- HO2⁻ oxidation of the silicon–hydrogen bond of SiHF2-H in aqueous medium, 3 further explicit waters, etchant at 1 mol/L, multistep oxidation: LC-ωPBE-D3(BJ)/SMD//B3LYP-D4 (remark: this method missed its lab check; the change with temperature is unreliable) log10 of the Eyring rate per bond in s⁻¹ (80 °C, 1 mol/L of etchant) -2.7
- aqueous-phase reaction of HF2⁻ with Si(SiH3)(OH)F-SiH3 (Si cluster model) that breaks the Si-Si bond, 3 further explicit waters, etchant at 1 mol/L, associative path: PBE0-D3(BJ)/SMD//B3LYP-D4 (remark: this method missed its lab check; the change with temperature is unreliable) log10 of the Eyring rate per bond in s⁻¹ (80 °C, 1 mol/L of etchant) 3.1
- Ge-Ge bond breaking by HF in aqueous germanium etching (cluster model GeHF2-GeH3), 3 further explicit waters, etchant at 1 mol/L, associative path: ωB97M-V/C-PCM//B3LYP-D4 (remark: this method missed its lab check; the change with temperature is unreliable; the vibrations don't confirm a saddle; ωB97M-V's barriers for Ge and SiGe are far above those from measured etch rates) log10 of the Eyring rate per bond in s⁻¹ (80 °C, 1 mol/L of etchant) -13.3
- reaction of HCl with Ge(OGeH3)(OH)2–OGeH3 (model compound for GeO2) that cleaves the Ge–O linkage in aqueous solution, 3 further explicit waters, etchant at 1 mol/L, its parts already together, associative path: PBE0-D3(BJ)/SMD//B3LYP-D4 (remark: this method missed its lab check; the change with temperature is unreliable) log10 of the Eyring rate per bond in s⁻¹ (80 °C, 1 mol/L of preassociated etchant) 7.6
- the aqueous cleavage of the Si-N bond of Si(OH)3-NHSiH3 (a cluster model of silicon nitride) by water (helped by H2SO4), 3 further explicit waters, etchant at 1 mol/L, its parts already together, associative path: PBE0-D3(BJ)/SMD//B3LYP-D4 (remark: this method missed its lab check; the change with temperature is unreliable; ωB97M-V's Si-N barriers are far below those from measured etch rates) log10 of the Eyring rate per bond in s⁻¹ (80 °C, 1 mol/L of preassociated etchant) 7.1, log10 of the Eyring rate per bond in s⁻¹ (160 °C, 1 mol/L of preassociated etchant) 6.3
- aqueous cleavage of the Si-N bond of SiF-NH at a corner of the cage Si4(NH)6, whose other corners bear H (a cluster model of silicon nitride) by acid hydrolysis with H3O⁺, 3 further explicit waters, etchant at 1 mol/L, associative path: PBE0-D3(BJ)/SMD//B3LYP-D4 (remark: this method missed its lab check; the change with temperature is unreliable; ωB97M-V's Si-N barriers are far below those from measured etch rates) log10 of the Eyring rate per bond in s⁻¹ (80 °C, 1 mol/L of etchant) 9.3, log10 of the Eyring rate per bond in s⁻¹ (160 °C, 1 mol/L of etchant) 8.1
- HO2⁻ oxidation of the silicon–hydrogen bond of SiF3-H in aqueous medium, 3 further explicit waters, etchant at 1 mol/L, multistep oxidation: LC-ωPBE-D3(BJ)/SMD//B3LYP-D4 (remark: this method missed its lab check; the change with temperature is unreliable) log10 of the Eyring rate per bond in s⁻¹ (80 °C, 1 mol/L of etchant) -2.8
- hydrolytic Si–N scission mediated by aqueous H3PO4 in a Si(NH2)3-NH2 cluster representing silicon nitride, 3 further explicit waters, etchant at 1 mol/L, associative path: PBE0-D3(BJ)/SMD//B3LYP-D4 (remark: this method missed its lab check; the change with temperature is unreliable; ωB97M-V's Si-N barriers are far below those from measured etch rates) log10 of the Eyring rate per bond in s⁻¹ (80 °C, 1 mol/L of etchant) 6.8, log10 of the Eyring rate per bond in s⁻¹ (160 °C, 1 mol/L of etchant) 7.7
- splitting of the silicon model compound SiH(SiH3)(OH)-SiH3 at the Si-Si bond by the F⁻ anion in water, 3 further explicit waters, etchant at 1 mol/L, associative path: ωB97M-V/C-PCM//B3LYP-D4 (remark: this method missed its lab check; the change with temperature is unreliable; rough, as its top isn't a saddle) log10 of the Eyring rate per bond in s⁻¹ (80 °C, 1 mol/L of etchant) 4.3
- aqueous cleavage of the Si-N bond of Si(NHSiH3)3-NH2 (a cluster model of silicon nitride) by water (helped by acetic acid), 3 further explicit waters, etchant at 1 mol/L, associative path: r2SCAN-D4/SMD//B3LYP-D4 (remark: this method missed its lab check; the change with temperature is unreliable; ωB97M-V's Si-N barriers are far below those from measured etch rates) log10 of the Eyring rate per bond in s⁻¹ (80 °C, 1 mol/L of etchant) 6.0
- Ge-Ge bond cleavage by aqueous HF in the GeH(SiH3)2-GeH3 cluster model of SiGe, 3 further explicit waters, etchant at 1 mol/L, direct path with no adduct: LC-ωPBE-D3(BJ)/SMD//B3LYP-D4 (remark: this method missed its lab check; the change with temperature is unreliable; ωB97M-V's barriers for Ge and SiGe are far above those from measured etch rates) log10 of the Eyring rate per bond in s⁻¹ (80 °C, 1 mol/L of etchant) -15.3
- aqueous cleavage of the Al-F bond of AlF2(H2O)3-F by F⁻, 3 further explicit waters, etchant at 1 mol/L, a path on which the metal first binds the new group: r2SCAN-D4/SMD//B3LYP-D4 (remark: this method missed its lab check; the change with temperature is unreliable; ωB97M-V's barriers on metals are below measured ones) log10 of the Eyring rate per bond in s⁻¹ (80 °C, 1 mol/L of etchant) 6.6